First-principles data

Q: What does rev-vdW-DF2 give for W4STe7 in P3m1, #156?
A: The ρ_calc is 9.420 g/cc, the nearest-neighbor distance averaged over all atoms is 2.687 angstrom, the unit-cell edge length a is 3.486 angstrom and the ⟨d⟩ from the W site to its 6 NNs is 2.699 angstrom.

Task: estimate the PBE+D3(BJ) result for HfZrS4 in C2/m, #12 (-1% (100) biaxial strain).
Answer: harmonic average of the effective mass of holes over crystal directions 0.619 m₀, strain-induced change in total energy 2.419 meV atom⁻¹ and half-trace of the in-plane stress tensor (compression negative) -1.721 GPa